Calculated properties

Within r²SCAN, Zr3Co4Ge4 in Immm (-2.4% biaxial strain in the (001) plane, other dimensions held) is found to have a DOS within ~0.4 eV of E$_{F}$ of 0.629 states/eV per atom, an elastic strain energy of 23.41 meV per atom and a ⟨σ$_{∥}$⟩ (tension positive) of -11.32 GPa.
Within LDA, ordered Cs$_{0.5}$Rb$_{0.5}$Li$_{2}$Sb in Pmm2 is found to have a m$_{e}$* of 0.23 m_e.
Al$_{3}$CuSn$_{2}$Zr$_{3}$ in P-62m was studied in GGA-PBEsol, where its G$_{Hill}$ equals 60.91 GPa, its isotropic Young's modulus in the Voigt–Reuss–Hill (VRH) scheme equals 154.9 GPa, its elastic tensor component C$_{11}$ equals 176.8 GPa, its elastic tensor component C$_{12}$ equals 87.33 GPa, its elastic tensor component C$_{13}$ equals 75.32 GPa and its elastic tensor component C$_{33}$ equals 188.9 GPa.
Within HSE, FH$_{3}$Na$_{4}$ in I4/mmm (remark: without LO-TO splitting) is found to have a highest optical phonon frequency at Γ of 846 cm-1.
Au$_{2}$Cu$_{2}$InSn in I4mm was studied in GGA-PBEsol (remark: without LO-TO splitting), where its highest optical phonon frequency at Γ equals 181 cm-1.
Within HSE, SiTi in Fm-3m is found to have a DOS within ~0.4 eV of E$_{F}$ of 0.215 states/eV per atom and a highest Γ-point phonon frequency of the simulation cell of 412.9 cm-1.
Within WC, ScInY2N4 in C2/m is found to have a computed lowest direct bandgap of 1.369 eV.
ordered Ge$_{0.5}$Si$_{0.5}$NbSb in P-4m2 was studied in PET-OMat-S (machine-learned potential), where its atomic volume equals 19 Å^3/atom.
Within r²SCAN, AsGa$_{2}$InP$_{2}$ in I-4m2 (at 0.5 GPa) is found to have a volumetric strain of -0.620 %.
Within PET-OMat-S (machine-learned potential), AlLuNi$_{4}$ in F-43m is found to have a compression modulus of 149 GPa.
Within r²SCAN, GaAl2In2BAs6 in Cm is found to have an average distance from Al to its 4 nearest neighbors of 2.450 Å and an average distance from In to its 4 nearest neighbors of 2.615 Å.
BaO$_{3}$Pd in P6$_{3}$mc was studied in LAK, where its m$_{e}$* equals 1.57 m_e.
Within TASK, MgCdHgTe3 in P-4m2 is found to have a m$_{e}$* of 0.15 m_e.
Within DSH, ordered In$_{0.4}$Al$_{0.6}$P$_{0.8}$Sb$_{0.2}$ in R3m (+1% biaxial strain in the (11-20) plane) is found to have a computed lowest direct bandgap of 1.161 eV.
Within SCAN+rVV10, N$_{2}$OTi$_{2}$ in Fmmm is found to have an atomic volume of 14 Å^3/atom.
Ca2Mg4SSe5 in P-1 was studied in HSE (remark: doubtful: it includes the strain energy of another functional's geometry), where its energy relative to the composition-weighted average of Mg$_{6}$SSe$_{5}$ and Ca$_{6}$SSe$_{5}$ in their C2/m forms equals 29.25 meV per atom.
Within MACE-MPA-0 (machine-learned potential), Ti6O in Cmmm is found to have an enthalpy of formation of -0.8 eV atom⁻¹.
ordered Ga$_{0.75}$Al$_{0.25}$P$_{0.75}$Sb$_{0.25}$ in Amm2 was studied in r²SCAN, where its enthalpy of formation equals -0.4 eV atom⁻¹.
Within PET-OMat-S (machine-learned potential), Br$_{3}$CaI$_{3}$In$_{2}$Pb in P1 is found to have a transverse sound velocity v$_{t}$ of the polycrystalline aggregate of 1.087 km/s and a θ$_{D}$ from the mean sound velocity of 104.5 K.
ordered MgGe$_{2}$Te$_{0.5}$SSe$_{1.5}$ in Cm was studied in GGA-PBEsol, where its average distance from S to its 6 nearest neighbors equals 2.697 Å and its average distance from Te to its 6 nearest neighbors equals 2.917 Å.
Within HSE, Co$_{2}$MgMn in P4/mmm (-0.75% biaxial strain in the (001) plane) (remark: doubtful: it relaxed to a cell whose proportions differ from the given one's by over 8%; without LO-TO splitting) is found to have a highest optical phonon frequency at Γ of 249 cm-1.
Within GFN1-xTB (tight binding), ordered In$_{0.25}$Ga$_{0.5}$Al$_{0.25}$P in P-4m2 (+1% biaxial strain in the (001) plane, other dimensions held) is found to have an elastic strain energy of 2.221 meV per atom and a ⟨σ$_{∥}$⟩ (tension positive) of 1.515 GPa.
Lu$_{3}$Sb$_{2}$Se$_{2}$Y in Cm was studied in GGA-PBEsol, where its atomic volume equals 25 Å^3/atom.
Sr2TeBr2 in R-3m was studied in rev-vdW-DF2, where its hole effective mass (harmonic mean over directions) equals 0.677 m_e, its G$_{Hill}$ equals 9.80 GPa, its isotropic Young's modulus in the Voigt–Reuss–Hill (VRH) scheme equals 24.78 GPa, its elastic tensor component C$_{11}$ equals 42.87 GPa and its elastic tensor component C$_{12}$ equals 12.20 GPa.
Within r2SCAN+rVV10, Ni$_{4}$RhTa in F-43m (-1.5% biaxial strain in the (001) plane) is found to have an atomic volume of 12 Å^3/atom.
Hf4AlB2Te in P-6m2 was studied in GGA-PBEsol, where its enthalpy of formation equals -0.6 eV atom⁻¹.
Within PET-OMAD-S (machine-learned potential), CdCu$_{4}$ in I4/m is found to have an elastic tensor component C$_{44}$ of 68.14 GPa, a Poisson's ratio (Voigt–Reuss–Hill average) of 0.375, a polycrystalline longitudinal elastic wave velocity v$_{l}$ of 4.371 km/s, a transverse sound velocity v$_{t}$ of the polycrystalline aggregate of 1.956 km/s and a θ$_{D}$ from the mean sound velocity of 279.9 K.
Within r²SCAN, AuNiSn in P4/nmm is found to have a phonon-induced electrical resistivity parallel to the basal plane at 300 K of 16.05 μΩ·cm, a ρ$_{ph}$(300 K) along c of 16.11 μΩ·cm, an electron-phonon coupling constant λ of 0.438 and a 300 K electron mean free path of 6.398 nm.
Co2RuSi2 in I4/mmm was studied in mBEEF, where its DOS within ~0.2 eV of E$_{F}$ equals 0.964 states/eV per atom.
Al$_{4}$As$_{2}$SeSn in I-42m was studied in TM, where its m$_{e}$* equals 0.29 m_e.
MnS$_{4}$Sn in P2/m (+4.5% shear strain between [010] and [001]) was studied in r2SCAN+rVV10, where its DOS within ~0.2 eV of E$_{F}$ equals 0.045 states/eV per atom, its DOS spin polarization near E$_{F}$ equals 34.44 %, its maximum local spin moment equals 3.201 μ_B, its elastic strain energy equals 6.834 meV per atom and its shear stress equals 2.353 GPa.
Al$_{2}$As$_{3}$Ga in P3m1 (+0.8% biaxial strain in the (11-20) plane) was studied in LDA, where its atomic volume equals 23 Å^3/atom.